First-principles data

crystal & case & theory & remark & longest Pt-C bond length in the adsorbate [angstrom] & C–O bond length in the adsorbate [angstrom] \\
\hline
Pt(CH3)2(CO)2 adsorbed on Si-terminated PtSi(011) (axes b < a < c) precovered with 5.7 I per nm² & slab area 1.58 × 10⁻¹⁴ cm² per cell & rev-vdW-DF2 & the surface itself rearranges & 2.10 & 1.15 \\